DFT results

HSE06 predicts that hexagonal AuCu₅ (#189) has a density of states within about 0.2 eV of the Fermi level of 0.242 states/eV per atom.
PBEsol predicts that Nb3MoCo2Cu2 (P4mm) has a density of states within about 0.2 eV of the Fermi level of 1.037 states/eV per atom.